First-principles data

At the HSE06 level, Cd3Zn2S4Te (space group Imm2, no. 44) shows a ΔH_f of -0.77 eV per atom.

At the r2SCAN+D3(BJ) level, LaAl2GaN4 (space group Pmm2, no. 25) (remark: doubtful: it includes the strain energy of another functional's geometry) shows a ΔH_f of -1.16 eV per atom.

According to PBEsol, HgZn3S2Se2 (space group P3m1, no. 156) has a ΔH_f of -0.58 eV per atom.

At the OFR2 level, CsRb2KH4 (space group Cmmm) shows a ΔH_f of -0.23 eV per atom.

At the PBEsol level, BaAg4La (space group F-43m, no. 216) shows a ΔH_f of -0.13 eV per atom.

At the optB86b-vdW level, Sn2STe3 (space group Cm) (remark: doubtful: it includes the strain energy of another functional's geometry) shows a ΔH_f of -0.10 eV per atom.

According to LDA, Cd4SSe3 (space group Pmn21, no. 31) (remark: doubtful: it includes the strain energy of another functional's geometry) has a ΔH_f of -0.55 eV per atom.

According to LDA, SrAuSi (space group I-4m2, no. 119) (remark: doubtful: it includes the strain energy of another functional's geometry) has a ΔH_f of -0.63 eV per atom.

At the optB88-vdW level, TiTaWRu (space group P4mm, no. 99) shows a ΔH_f of -0.37 eV per atom.

According to r2SCAN, CsCuCl2 (space group P4/nmm, no. 129) has a ΔH_f of -1.39 eV per atom.

According to HSE06+D3(BJ), BiGaO3 (space group R-3, no. 148) has a ΔH_f of -1.53 eV per atom.

At the optB88-vdW level, AgLaCu (space group P4/nmm, no. 129) shows a ΔH_f of -0.19 eV per atom.

According to TM, Ga3BP3Sb (space group Amm2, no. 38) has a ΔH_f of -0.16 eV per atom.

At the HSE06 level, WMo5C6 (space group P-6m2) shows a ΔH_f of -0.19 eV per atom.

At the WC level, double perovskite Sr2AlNbO6 (remark: doubtful: it includes the strain energy of another functional's geometry) shows a ΔH_f of -3.11 eV per atom.

According to PBEsol, CdSnSSe (space group R-3m, no. 166) has a ΔH_f of -0.47 eV per atom.